DFT results

Ca2Nb3O8 (C2/m) | r2SCAN shifted to the HSE06 gap | refractive index n (λ → ∞): 2.61 | clamped-ion dielectric permittivity ε(∞): 6.81 | refractive index at 589 nm: 1.73 | birefringence in the long-wavelength limit: 0.877 | Δn(589 nm): 1.646 | E_onset (direct absorption, α = 1/μm): 1.38 eV
B4GdH16K (P2_1/c) | r2SCAN | magnetic moment per atom: 0.32 μB/atom
CeS6Tl2U2 (C2/m) | r2SCAN+rVV10 | net magnetization: 0.22 T | spin polarization P at the Fermi energy: 100 %
Cs6OS2 (P2_1/c) | r2SCAN+rVV10 | formation energy: -1.25 eV atom⁻¹